DFT results

crystal & symmetry & system & method & result \\
\hline
Heusler VCo$_2$Sn & - & lead substitutional on tin, 1 in every 8 substituted & r²SCAN & DOS within ~0.4 eV of E$_F$ 0.610 states/eV per atom; degree of spin polarisation around E$_F$ 94.00 %; total magnetic moment per cell 24 μB; maximum local spin moment 1.196 μB \\
MoSTe & R3m, #160 & - & HSE06@PBE & theoretical energy band gap 0.7 eV \\
GeSi3O8 & P-4 & - & GGA-PBEsol & theoretical max. energy gap near E$_F$ 5.154 eV; theoretical energy of the lowest unoccupied state relative to the highest occupied state 5.154 eV \\
TaVF & Cm & - & DFT-LDA & transverse elastic wave velocity in the polycrystal 2.509 km s⁻¹; Θ$_D$ (elastic) 356.8 K \\